PBEsol predicts that the (100) surface of YMnSi (space group P4/nmm) (7.7 Å film) has a density of states within about 0.2 eV of the Fermi level of 0.957 states/eV per atom, a spin polarisation near the Fermi level of -11.62 % and a largest spin moment on one atom of 2.183 μB. r2SCAN predicts that orthorhombic ordered Si0.5Ge0.5 (space group Iba2) (remark: doubtful) has a density of states within about 0.2 eV of the Fermi level of 0.089 states/eV per atom. LDA gives the (100) surface of Pd2GeSi (space group Pmn21) (3.5 Å film) a density of states within about 0.2 eV of the Fermi level of 0.433 states/eV per atom. PBE gives tetragonal CuNiRu (space group I4mm) a density of states within about 0.2 eV of the Fermi level of 1.276 states/eV per atom and a mean Fermi velocity of 2.718 10⁵ m/s. PBE predicts that the (100) surface of TiPdSi2 (space group Pmn21) (3.9 Å film) has a density of states within about 0.2 eV of the Fermi level of 0.808 states/eV per atom. LDA gives a (110)-cut slab of AlLaGe (~8 Å thick, outermost Al replaced by In) a density of states within about 0.2 eV of the Fermi level of 0.494 states/eV per atom. rev-vdW-DF2 predicts that the (100) surface plane of orthorhombic PtZrSi2 (space group Pmn21) (8.1 Å thin film) has a density of states within about 0.2 eV of the Fermi level of 0.381 states/eV per atom. PW91 gives a (111) film of Zr (about 10 Å thick, with Hf for the outermost Zr) a density of states within about 0.2 eV of the Fermi level of 1.537 states/eV per atom. BLYP predicts that the (100) surface plane of orthorhombic TiHfN (space group Pmn21) (6.3 Å thin film) has a density of states within about 0.2 eV of the Fermi level of 0.973 states/eV per atom. WC gives the (001) surface plane of rock-salt GeC (space group Fm-3m) (19.5 Å thin film) a density of states within about 0.2 eV of the Fermi level of 0.389 states/eV per atom. LDA predicts that the (10-10) surface plane of hexagonal TiS (space group P63/mmc) (11.0 Å thin film) has a density of states within about 0.2 eV of the Fermi level of 0.819 states/eV per atom. PBE gives the (11-20) surface plane of rhombohedral Cu3Ni (space group R-3m) (3.7 Å thin film) a density of states within about 0.2 eV of the Fermi level of 0.605 states/eV per atom, a spin polarisation near the Fermi level of -38.45 % and a largest spin moment on one atom of 0.633 μB. rSCAN predicts that the (001) surface plane of cubic SnRh (space group P213) (5.1 Å thin film) has a density of states within about 0.2 eV of the Fermi level of 0.505 states/eV per atom. PBE gives the (0001) surface plane of hexagonal SnPb3 (space group P63/mmc) (11.3 Å thin film) a density of states within about 0.2 eV of the Fermi level of 0.545 states/eV per atom. optB86b-vdW gives a sheet of ZrTiAs2Br2 (space group P2/m) (2 layers) (remark: doubtful: the k-mesh, or the interpolation on it, may be too coarse) a density of states within about 0.2 eV of the Fermi level of 0.367 states/eV per atom. PW91 gives the (010) surface plane of orthorhombic TaTiSi4 (space group Amm2) (7.1 Å thin film) a density of states within about 0.2 eV of the Fermi level of 0.456 states/eV per atom.